First-principles data

Cu2O(SeO4) (C2/m) was studied in r2SCAN+U, where its Curie–Weiss θ equals -45 K.